First-principles data

Q: What does r2SCAN+rVV10 give for (001)-oriented polar orthorhombic Hf0.5Zr0.5O2 (space group Pca2_1) between short-circuited oxygen-terminated IrO2(100) electrodes (10 cation planes thick, ordered alloy, rutile IrO2 strained to fit the film, abrupt single-domain model, polarization counted from cubic fluorite) (remark: not checked against measurements; the film became distorted at an interface)?
A: The out-of-plane polarization ratio P_mid-film/P_bulk is 68 %.

Q: What does r2SCAN+rVV10 give for (001)-oriented polar orthorhombic Hf0.5Zr0.5O2 (space group Pca2_1) between short-circuited tantalum-terminated TaN(111) electrodes (8 cation planes thick, ordered alloy, rock-salt TaN strained to fit the film, abrupt single-domain model, polarization counted from cubic fluorite, with 1/2 O added and 1/2 H added for each outermost cation at its top interface, polarized toward the top interface) (remark: not checked against measurements; an electrode reconstructed)?
A: The out-of-plane polarization ratio P_mid-film/P_bulk is 104 %.